compound & symmetry & system & method & remark & average DOS within approximately ±0.4 eV of the Fermi level [states/eV per atom] \\
\hline
Li$_2$SrTa$_2$Se$_7$ & I4/mmm, no. 139 & - & r²SCAN & - & 0.187 \\
PtSiCSn & P3m1 & on the lattice of PbSiCSn & r²SCAN & doubtful: a control may not isolate what it is meant to, or may not be quite as described & 0.373 \\